Q: What does HSE06 hybrid DFT give for RhIn2 in I4/mcm?
A: The atomic volume is 20.2 A^3/atom.

Q: What does r2SCAN meta-GGA give for tetragonal Mg2 Se1 Te1 in P4/mmm?
A: The atomic volume is 23.5 A^3/atom.

Task: estimate the MS1 result for tetragonal Ca1 Zn4 in I4/mmm.
Answer: atomic volume 18.5 A^3/atom

Task: estimate the vdW-DF2 result for NaLuO2 in R3m.
Answer: atomic volume 14.5 A^3/atom